{"formula": "GaInAsSb", "sg": "P3m1", "case": "+0.75% biaxial strain in the (11-20) plane", "xc": "PBEsol", "frequency of the lowest Γ-point optical mode (negative values denote imaginary frequencies) [cm⁻¹]": 25.93}
{"formula": "ordered Sc0.5Al0.5N", "sg": "P4/nmm, #129", "xc": "PET-OMAD-S (machine-learned potential)", "formation energy from the elements [eV per atom]": -1.7}
{"formula": "TaIr", "sg": "Cmmm", "xc": "PBEsol", "mean density of states in a window of roughly ±0.2 eV centred on E_F [states/eV per atom]": 0.757, "mean magnitude of the group velocity on the Fermi surface [10⁵ m/s]": 4.682}
{"formula": "strontium hafnium oxide SrHfO3", "sg": "C2/m, #12", "xc": "LDA", "calculated E_g [eV]": 3.6, "experimental value": "SrHfO3 (cubic perovskite, Pm-3m): band gap = 6.1 eV"}
{"formula": "cadmium sulfide CdS", "sg": "P6_3mc, #186", "xc": "HSE06", "calculated E_g [eV]": 2.2, "experimental value": "CdS (hexagonal (greenockite)): band gap = 2.42 eV (direct)"}
{"formula": "Ti3Ni2Ag3 intermetallic", "sg": "P-62m, #189", "xc": "r2SCAN", "theoretical density [g/cm³]": 7.948, "average nearest-neighbour interatomic distance [Å]": 2.599, "unit-cell parameter a [Å]": 6.891, "unit-cell edge length c [Å]": 2.970, "mean distance between the silver site and the 12 closest atoms [Å]": 2.856}
{"formula": "Al2Sn2Se3S", "sg": "Fmm2, #42", "case": "-4.5% uniaxial deformation along [010], cell otherwise fixed", "xc": "PBEsol", "mean density of states in a window of roughly ±0.2 eV centred on E_F [states/eV per atom]": 0.233, "energy relative to the unstrained structure [meV/atom]": 9.346, "uniaxial normal stress (compression negative) [GPa]": -2.995}
{"formula": "lanthanum ruthenium telluride La2RuTe", "sg": "R-3m, #166", "xc": "PET-OMat-S (machine-learned potential)", "frequency of the lowest Γ-point optical mode (negative values denote imaginary frequencies) [cm⁻¹]": -67.66}